Ba2NiPt2 (#164) by LAK (remark: doubtful: it includes the strain energy of another functional's geometry) → formation energy per atom -0.50 eV per atom
LiMgHgP (F-43m) by RPA@r2SCAN → formation energy per atom -0.34 eV per atom
Ti3Mo2 (I4/mmm) by PET-OMAD-S (machine-learned potential) → formation energy per atom -0.06 eV per atom
SrAgIn (#44) by PET-OMAD-S (machine-learned potential) → formation energy per atom -0.40 eV per atom
ordered K0.5Li0.5MgAs (#99) by PET-OMAD-S (machine-learned potential) → formation energy per atom -0.62 eV per atom
La2Au3Sb (#25) by MACE-MPA-0 (machine-learned potential) → formation energy per atom -0.86 eV per atom
BaIr2As2 (#139) by PET-OMat-S (machine-learned potential) → formation energy per atom -0.63 eV per atom
Hf4InPC2 (#187) by PET-MAD-S 1.6 (machine-learned potential) → formation energy per atom -1.07 eV per atom
ordered Cs0.5Rb0.5AuF4 (#44) by BEEF-vdW → formation energy per atom -1.89 eV per atom
RhCu3Al4 (P4/mmm) by r2SCAN → formation energy per atom -0.45 eV per atom
Ti2SnSSe5 (#156) by r2SCAN+D3(BJ) → formation energy per atom -1.03 eV per atom
ordered NbTaSi0.25Ge0.75 (#38) by r2SCAN → formation energy per atom -0.40 eV per atom
3R-copper(I) aluminate by r2SCAN → formation energy per atom -2.34 eV per atom
GeSiCSn (P3m1) by optB88-vdW (remark: doubtful: it includes the strain energy of another functional's geometry) → formation energy per atom 0.38 eV per atom
nickel thiogallate (#12) by optB86b-vdW (remark: doubtful: it includes the strain energy of another functional's geometry) → formation energy per atom -0.66 eV per atom
Ag2Al7 (#162) by HSE06 (remark: doubtful: it includes the strain energy of another functional's geometry) → formation energy per atom -0.01 eV per atom
HfMoTi2N4 (#47) by PET-MAD-S 1.6 (machine-learned potential) → formation energy per atom -1.54 eV per atom
La2YFe2RuSi6 (#12) by HSE06 → formation energy per atom -0.47 eV per atom
KNa2Sb (#225) by LDA → formation energy per atom -0.49 eV per atom
Zr2Si3 (#43) by vdW-DF-cx (remark: doubtful: it includes the strain energy of another functional's geometry) → formation energy per atom -0.69 eV per atom
Sr2HfO4 (Pbam) by LDA (remark: doubtful: it includes the strain energy of another functional's geometry) → formation energy per atom -3.66 eV per atom
Zr4In3 (#191) by r2SCAN → formation energy per atom -0.39 eV per atom
RuCoAl2 (#65) by r2SCAN+rVV10 → formation energy per atom -0.63 eV per atom
SrAg2GaZn (Imm2) by HSE06 → formation energy per atom -0.23 eV per atom